First-principles data

We ran HSEsol on the intermetallic AgCu2Al4 (1 0 0) surface [I4mm, #107] (5.5 Å film) (remark: doubtful: it includes the strain energy of another functional's geometry) and found that its surface energy per unit area is 1.23 J m⁻².

When the ordered Mg0.8Zn0.2Cu (1 1 0) surface [P4/mmm, #123] (8.7 Å film) is calculated with GGA-PBEsol, the surface energy per unit area is 1.09 J m⁻².

When the intermetallic NbMo (1 1 0) surface [Fd-3m, #227] (9.0 Å film) is calculated with HSE (remark: doubtful: it includes the strain energy of another functional's geometry), the surface energy per unit area is 2.76 J m⁻².

When the (100) surface of PtZn3 [I4/mmm] (3.7 Å film) is calculated with r²SCAN, the surface energy per unit area is 1.19 J m⁻².

When the (110) surface of Ti3Pt5 [P4/mmm] (11.7 Å film) is calculated with SevenNet-0 (machine-learned potential), the surface energy per unit area is 0.97 J m⁻².

We ran GGA-PBEsol on the (001) surface of Co2Ag2Cu [C2/m] (5.5 Å film) and found that its surface energy per unit area is 1.52 J m⁻².

We ran GGA-PBEsol on the intermetallic Ti2PdCu2Zn2 (10-11) surface [R-3m, #166] (7.2 Å film) and found that its surface energy per unit area is 2.16 J m⁻².

When the (001) surface of Y6Ru5Ag [Immm] (21.5 Å film) is calculated with GGA-PBEsol, the surface energy per unit area is 1.74 J m⁻².

When the (0 1 0) face of silver cobalt nickel fluoride AgCo2NiF8 [Cmmm, #65] (10.2 Å film) is calculated with SevenNet-0 (machine-learned potential) (remark: not the ground state), the surface energy per unit area is 0.28 J m⁻².

Measurements on the (110) surface of ZnTe (F-43m) find a surface energy of 0.56 J/m² ((110) face, fracture energy, fracture experiments). We ran PET-OMat-S (machine-learned potential) on the (1 1 0) face of zinc telluride ZnTe (4.3 Å film) and found that its surface energy per unit area is 0.18 J m⁻².

When the (110) surface of Zr3NbN3 [Cmcm] (12.6 Å film) is calculated with BEEF-vdW (remark: doubtful: it includes the strain energy of another functional's geometry), the surface energy per unit area is 2.85 J m⁻².

We ran PET-MAD-S 1.6 (machine-learned potential) on the (11-20) face of cesium potassium gold arsenide Cs3K2AuAs2 [R-3m, #166] (8.9 Å film) and found that its surface energy per unit area is 0.36 J m⁻².

We ran HISS on the (0 0 1) face of lanthanum platinum germanide LaPtGe2 [Cmcm, #63] (4.4 Å film) (remark: doubtful: it includes the strain energy of another functional's geometry) and found that its surface energy per unit area is 1.20 J m⁻².

We ran HSE on the (0 1 0) face of yttrium bismuth selenide Y6BiSe5 [C2/m, #12] (18.4 Å film) (remark: doubtful: it includes the strain energy of another functional's geometry) and found that its surface energy per unit area is 0.86 J m⁻².

We ran GGA-PBEsol on the (1 1 0) face of magnesium tantalum nitride Mg2TaN3 [C2/c, #15] (5.0 Å film) and found that its surface energy per unit area is 1.50 J m⁻².

We ran MACE-MPA-0 (machine-learned potential) on the (0 0 1) face of scandium nickel phosphide ScNi8P2 [C2/m, #12] (6.7 Å film) and found that its surface energy per unit area is 2.05 J m⁻².